## α-cristobalite SiO2(101) surface with 4.9 single silanol groups per nm², band of the O-H stretch of OH bonded to Si (2 modes per cell) at the reacting site after the step La-O-H* + HfCl4 → La-O-HfCl3* + HCl (earlier: LaCp3 binds at O-H and loses Cp as CpH, then H2O replaces the grafted group's Cp with OH, releasing CpH (twice)), slab model with a cell area of 1.6 nm²
r2SCAN+rVV10 results
remark: such values missed their lab check in r2SCAN+rVV10; the product may have lower forms
ν̃_harm of the band's lowest-wavenumber component: 3785 cm⁻¹
harmonic wavenumber of the highest mode in the band: 3809 cm⁻¹